Computed values

tetragonal Ir5Mo4V in #123
functional: r2SCAN
shear modulus: 179 GPa
modulus of elasticity in tension: 454 GPa
lateral contraction ratio ν: 0.27
crystallographic density D_x: 16 g/cc
K: 326 GPa
A_U: 0.66

monoclinic Ca3Sb4Zn2 in #12
functional: r²SCAN+rVV10
(ρλ)_max (worst transport axis): 251 ×10⁻¹⁶ Ω m²